{"formula": "BaTiO3 perovskite with 1 Ti on Ba sites and 1 barium vacancy per 8 f.u.", "case": "min-energy config. found, stress = 0, SG Pm, axes apc ≤ bpc ≤ cpc", "xc": "PBEsol on r2SCAN+rVV10 geometries", "remark": "this method missed its lab check", "optical permittivity along a": 5.75, "optical permittivity along b": 5.76, "optical permittivity along c": 4.95}